FE KNbO3 (tetragonal, P4mm, (001) orientation) contacted on both sides by VN(001) electrodes shorted together (17 cation planes thick, ending in KO, rock-salt VN strained to fit the film, abrupt single-domain model, polarity named as it started, at the interface that the polarization points away from) was studied in r2SCAN+rVV10 (remark: not checked against measurements; the film lost most of its polarization as it relaxed), where its surface density of contacts between the film's O and the electrode's V equals 6.3 per nm², its minimum d(O–V) across the interface (film O, electrode V) equals 1.69 Å, its mean separation of film O and electrode V atoms in contact across the interface equals 1.69 Å, its surface density of contacts between the film's K and the electrode's V equals 31.7 per nm², its minimum d(K–V) across the interface (film K, electrode V) equals 2.99 Å and its mean separation of film K and electrode V atoms in contact across the interface equals 3.45 Å.